First-principles data

According to r2SCAN meta-GGA, the (11-20) surface of Mg3Ni2In2 (R-3m) (11.2 Å film) has a surface energy per unit area of 1.05 J m⁻².
At the GAM level, the Ag$_7$Pd$_2$ (10$\bar{1}$0) surface (P$\bar{3}$1m) (12.8 Å film) (remark: doubtful: it includes the strain energy of another functional's geometry) shows a surface energy per unit area of 0.86 J m⁻².